First-principles data

[PET-OMAD-S (machine-learned potential)] Ga2AlAs2P (P3m1, trigonal): lowest zone-center optical phonon frequency (negative if imaginary) = 36.78 cm⁻¹
[PET-MAD-S 1.6 (machine-learned potential)] Hf3Sn (Pm-3n, cubic): lowest zone-center optical phonon frequency (negative if imaginary) = 57.88 cm⁻¹
[MACE-MPA-0 (machine-learned potential)] MgSc3O (Cmmm): lowest zone-center optical phonon frequency (negative if imaginary) = 120.7 cm⁻¹
[PET-OMat-S (machine-learned potential)] PtCuGaAl (F-43m, cubic): lowest zone-center optical phonon frequency (negative if imaginary) = 90.33 cm⁻¹
[HSE03] ordered ScGa0.5Al1.5 (R-3m, rhombohedral): lowest zone-center optical phonon frequency (negative if imaginary) = 116.3 cm⁻¹
[HSE] ScHf2As (Cmcm, orthorhombic): lowest zone-center optical phonon frequency (negative if imaginary) = 77.91 cm⁻¹
[PET-OMat-S (machine-learned potential)] LiSmSe2 (R-3m, rhombohedral): lowest zone-center optical phonon frequency (negative if imaginary) = 105.8 cm⁻¹
[CHGNet 0.3.0 (machine-learned potential)] ordered Hf0.5Zr0.5STe, two-dimensional crystal, +1.5% uniaxial strain in its plane, at right angles to a shortest lattice vector, other dimensions held: lowest zone-center optical phonon frequency (negative if imaginary) = -60.86 cm⁻¹
[SevenNet-l3i5 (machine-learned potential)] CaTiCl6 (R-3, rhombohedral): lowest zone-center optical phonon frequency (negative if imaginary) = 73.42 cm⁻¹
[PET-OMAD-S+D3(BJ) (machine-learned potential)] Sc2Bi2Sb2Se9 (Cm, monoclinic): lowest zone-center optical phonon frequency (negative if imaginary) = 45.70 cm⁻¹
[EAM (force field)] MoNi7 (Fm-3m, cubic): lowest zone-center optical phonon frequency (negative if imaginary) = 78.20 cm⁻¹
[MACE-MPA-0 (machine-learned potential)] Lu2Si2Se7 (C2/m): lowest zone-center optical phonon frequency (negative if imaginary) = -95.84 cm⁻¹
[PET-OMAD-S (machine-learned potential)] Mg2Cd5STe6 (Cm, monoclinic): lowest zone-center optical phonon frequency (negative if imaginary) = 21.55 cm⁻¹
[SevenNet-0 (machine-learned potential)] Mn2Rh3Ge (P-3m1, trigonal): lowest zone-center optical phonon frequency (negative if imaginary) = 77.70 cm⁻¹
[MACE-MPA-0 (machine-learned potential)] CoPdPt (Imm2, orthorhombic): lowest zone-center optical phonon frequency (negative if imaginary) = 100.3 cm⁻¹
[SevenNet-0 (machine-learned potential)] K2IrCl2Br4 (I4/mmm, tetragonal): lowest zone-center optical phonon frequency (negative if imaginary) = -34.55 cm⁻¹
[r²SCAN+rVV10] MnC18N5H16O4 (P-1, triclinic), +4.5% uniaxial strain along [001]: lowest zone-center optical phonon frequency (negative if imaginary) = 40.23 cm⁻¹
[PET-OMat-S (machine-learned potential)] Zr3V (Cmcm, orthorhombic): lowest zone-center optical phonon frequency (negative if imaginary) = 41.51 cm⁻¹
[MACE-MPA-0 (machine-learned potential)] ScAgSe2 (P3m1, trigonal): lowest zone-center optical phonon frequency (negative if imaginary) = 49.93 cm⁻¹
[SevenNet-l3i5 (machine-learned potential)] Ca2Ti2O5 (P4/mmm, tetragonal): lowest zone-center optical phonon frequency (negative if imaginary) = -71.84 cm⁻¹
[SevenNet-0 (machine-learned potential)] AuRhS2 (P63/mmc, hexagonal): lowest zone-center optical phonon frequency (negative if imaginary) = 26.16 cm⁻¹
[r²SCAN] Ca3NbAu4 (P4/mmm, tetragonal): lowest zone-center optical phonon frequency (negative if imaginary) = 34.70 cm⁻¹
[r²SCAN] Ru7Si2O12 (C2/c, monoclinic) (remark: doubtful: the cells may be in different spin or electronic states, so their differences needn't come from the stated change): lowest zone-center optical phonon frequency (negative if imaginary) = 40.61 cm⁻¹
[r²SCAN] In2Pb (Fm-3m, cubic): lowest zone-center optical phonon frequency (negative if imaginary) = 77.76 cm⁻¹